Within PET-MAD-S 1.6 (machine-learned potential), Sn5S2SeTe2 (space group R-3m, no. 166) is found to have a bulk modulus of 45 GPa. Within PET-OMat-S (machine-learned potential), CuCoP (space group F-43m, no. 216) (on the lattice of CoCuAs) is found to have a bulk modulus of 67 GPa.